Crystal, System, Functional, Bond distance between the ruthenium centre and the carboxyl O donor atom [Å], Length of the shortest Ru–OH bond [Å], Longest Ru–OH bond [Å], Shortest Ru–O(aqua) bond length [Å], Maximum Ru–O distance to coordinated water [Å]
[Ru(C2H3O2)(OH)3(H2O)2] (solvent: water), "octahedral, triplet, ligand bound by 1 carboxyl O; ligand, in any protonation state: acetate", B3LYP-D4/C-PCM with no outer waters, 2.073, 1.896, 1.937, 2.114, 2.157